Calculated properties

1. CH2CNC adsorbed on Ru(0001) precovered with 9.8 O per nm², 1.02 nm² cell: r2SCAN+rVV10//rev-vdW-DF2 (remark: the same calculation in rev-vdW-DF2 missed its lab check on clean surfaces) energy of formation from CH4(g), NH3(g) and H2(g) 5.60 eV, coverage-induced change in adsorption energy from the clean surface (positive if weaker) 1.46 eV